Calculations on Si substituting for O (site 1 of 2) in Rh2O3(II)-type Fe2O3 in Pbcn (1 in 24) with DFT-r2SCAN yield an average nearest-neighbor distance at the 4-coordinate dopant site of 1.709 Å and a ΔV_atom/V_atom of 6.197 %. With AM05, we obtain for a Pb_Mo center in hexagonal MoSi2 (on 1 of 9 sublattice sites) a computed occupied-unoccupied gap of 0.000 eV.